Computed values

compound, theory, remark, "Ead, free-atom reference (negative for exothermic adsorption) [eV]"
"adsorbed Au monomer on compressively strained Ir(111) (1.5%, biaxial)", RPBE, the same calculation in r2SCAN+rVV10 missed its lab check on metal adatoms, -2.366
single Ni atom adsorbed on Cu(110), PBEsol, the same calculation in r2SCAN+rVV10 missed its lab check on metal adatoms, -4.474
single Cl atom adsorbed on Mg(0001), r2SCAN+rVV10, not checked against measurements, -4.247
lone Cu adatom on a coherently strained 2 ML Cu overlayer on Pt(111), r2SCAN+rVV10, this method missed its lab check on metal adatoms; it's partly embedded in the top layer; the slab's magnetism may be an artefact; the added element's arrangement is assumed, -3.366